1. surface reaction SiCl3_ads → SiCl2_ads + Cl_ads on single-crystal Mo(321): harmonic transition-state theory on RPBE//rev-vdW-DF2 (remark: a reactant or product has no intact minimum; further bonds break past the saddle) decadic logarithm of the forward rate coefficient in s⁻¹ at 200 °C 12.0, decadic logarithm of the forward rate coefficient in s⁻¹ at 300 °C 12.1, decadic logarithm of the forward rate coefficient in s⁻¹ at 400 °C 12.2
2. the reaction CH3C(O)2CHC(CH3)O* → CH3C(CH)O* + CH3C(O)O* on Ru(0001): harmonic transition-state theory on RPBE//rev-vdW-DF2 decadic logarithm of the forward rate coefficient in s⁻¹ at 200 °C 12.8, decadic logarithm of the forward rate coefficient in s⁻¹ at 300 °C 13.0, decadic logarithm of the forward rate coefficient in s⁻¹ at 400 °C 13.1, log10 of the reverse rate coefficient in s⁻¹ per surface site at 300 °C, for unit coverages of the reacting species -4.5